Calculated properties

amorphous InGaZnO4 (cooled at 270 K/ps), O atom (bonded to 1 In, 1 Ga and 2 Zn; 3.71 Å from the defect) at an O vacancy holding one H (charge -1; as H on metal; the missing O was bonded to 2 In and 1 Ga; nearest metals In at 1.8 Å, Ga at 2.1 Å, In at 2.4 Å, In at 3.5 Å and Ga at 3.5 Å) / r2SCAN meta-GGA (remark: such values missed their lab check; a learned potential made the glass; it may ionize in a larger cell; metals trap two of the electrons, and in HSE06 such forms are almost never as stable as charge +1; the sign means little, as η is near 1) / C_Q(¹⁷O): -2.42 MHz / asymmetry parameter η of the electric field gradient tensor: 0.97